Calculated properties

- RaGe6N8 in #44: r2SCAN meta-GGA distance to the next valence band 0.15 eV
- Ga2BiAs in #160: HSE06 hybrid DFT calculated band gap with spin-orbit coupling 0.00 eV